Calculated properties

Compound  Symmetry  System  Functional  Result
LuTe$_3$  Cmcm, #63  -  r²SCAN+rVV10  volume 29 Å³/atom
Mg$_3$Al$_2$B$_8$O  R$\bar{3}$m, #166  (0001) face  r2SCAN meta-GGA  work function 4.0 eV
ZnBeS$_2$  R3m, #160  -  HSE06 hybrid DFT  lattice thermal conductivity along a at 300 K by the Boltzmann equation in HSE06 27.92 W/(m K); lattice thermal conductivity along b at 300 K by the Boltzmann equation in HSE06 27.92 W/(m K); lattice thermal conductivity along c at 300 K by the Boltzmann equation in HSE06 22.39 W/(m K); free path beyond which half of the heat is carried at 300 K by the Boltzmann equation in HSE06 140.5 nm; mean lattice thermal conductivity with one isotope of each element at 300 K by the Boltzmann equation in HSE06 28.04 W/(m K); share of the heat-carrying phonons' scattering that is by four-phonon collisions at 300 K by the Boltzmann equation in HSE06 6.9 %
K5CuO4  P21/c  (010) surface  r²SCAN+U  surface energy 0.4 J/m2
Ti$_9$Si$_7$  I$\bar{4}$2m, #121  -  DFT (PBEsol)  volume 15 Å³/atom
ThNiCuSi$_2$  I$\bar{4}$m2, #119  (102) face, spin-unpolarized  DFT (PBEsol)  surface energy 1.8 J/m2
HfCoAl$_2$  Cmcm, #63  -  r2SCAN meta-GGA  net magnetic moment 0.0 μB/atom
MgIn2P4  I-42d  -  r²SCAN+rVV10  net magnetic moment 0.0 μB/atom
Cs$_3$Al$_3$OSe$_4$S  P2$_1$/c, #14  -  r2SCAN meta-GGA  formation energy -1.6 eV/atom
RuSiSe  P21/c  -  r²SCAN+rVV10  net magnetic moment 0.0 μB/atom
SbOF  P2$_1$/c, #14  gap: HSE06, wavelength: 193, period: 100, width: 30, height: 150  r²SCAN with the gap of HSE06, with independent particles  film's refractive index n at 193 nm 2.31; film's extinction coefficient k at 193 nm 0.85
Li$_3$Ti$_3$Ta$_2$Co$_5$Ge$_5$  C2, #5  -  HSE06 hybrid DFT  calculated least direct gap 1.87 eV